Calculated properties

Crystal, Symmetry, Theory, Remark, Energy of mixing from KLiTa2O6 and KLiNb2O6 in the C2 structure [meV/atom]
KLiTaNbO6, C2, PBEsol, doubtful: the cell and its end members may not have kept one structure, -1.518